Calculated properties

* Pt3Se5Te in No. 8: vdW-DF-C09 (remark: doubtful: it includes the strain energy of another functional's geometry) formation energy -0.29 eV per atom
* LaS2Y in No. 166: r2SCAN formation energy -2.39 eV per atom
* MoN3Y in No. 15: WC (remark: doubtful: it includes the strain energy of another functional's geometry) formation energy -1.02 eV per atom
* Nb8Ru in No. 139: GAM (remark: doubtful: it includes the strain energy of another functional's geometry) formation energy -0.10 eV per atom
* FLaO3Se in No. 2: r2SCAN formation energy -2.54 eV per atom
* AuMoTi2 in No. 225: PBEsol formation energy -0.31 eV per atom
* CsIO6Pd in No. 149: MACE-MPA-0 (machine-learned potential) formation energy -0.82 eV per atom
* FeNi4Al3 in Cmmm: r2SCAN (remark: not the ground state; doubtful) formation energy -0.51 eV per atom